YNb2Pd9 in No. 139 was studied in DFT (r2SCAN), where its Bader volume averaged over Y sites equals 13.3 Å^3, its Bader volume averaged over Nb sites equals 12.9 Å^3 and its Bader volume averaged over Pd sites equals 17.0 Å^3.